DFT results

HSE06 hybrid DFT predicts that Ca on Al's site next to interstitial Cu in alpha-Al2O3 (space group R-3c) (charge +1, spin 1/2, about C1 symmetry, nucleus: O with 4 Al at 1.88 to 2.09 Å and 1 Cu at 2.02 Å, 2.02 Å from the atom with the most spin) has a principal ¹⁷O hyperfine value (smallest in size) of -5.82 MHz, a principal ¹⁷O hyperfine value (middle in size) of -5.94 MHz, a principal ¹⁷O hyperfine value (largest in size) of -25.7 MHz and a core-polarization part of the isotropic ¹⁷O hyperfine coupling of 4.58 MHz.

HSE06 hybrid DFT gives the complex formed by a substitutional Si impurity at the Hf site and a substitutional Y impurity at the Hf site (SiHf–YHf) in hafnium oxide HfO2 (space group Pca21) (charge 0, spin 1/2, about C1 symmetry, nucleus: O with 3 Hf at 2.08 to 2.22 Å and 1 O at 2.19 Å, 2.19 Å from the atom with the most spin) (remark: a lower, rearranged state exists; the electron may be partly the host's own) a principal ¹⁷O hyperfine value (smallest in size) of -7.94 MHz, a principal ¹⁷O hyperfine value (middle in size) of -9.23 MHz, a principal ¹⁷O hyperfine value (largest in size) of -180 MHz and a core-polarization part of the isotropic ¹⁷O hyperfine coupling of 49.0 MHz.